Calculated properties

At the r²SCAN+rVV10 level, a Ta2N(10-10) [P-31m]/ZnS(110) [F-43m] stack shows a d_min (film–substrate) of 2.06 angstrom and a dipole potential step across the interface of -0.10 eV.